Computed values

crystal	system	theory	remark	isotropic hyperfine parameter a(⁹³Nb) [MHz]
monoclinic HfO2	H-Nb pair (H_i–Nb_Hf), charge +1, spin 1/2, about C1 symmetry, nucleus: Nb with 7 O at 2.05 to 2.20 Å and 1 H at 2.33 Å, part of the defect and with the most spin	DD-PBE0 on HSE06 geometries	transition-metal guests' couplings missed their lab check; much of the isotropic part may be the PAW potential's error; the PAW potential put a test molecule's isotropic part far off; the orbital term is left out, and may be large	-254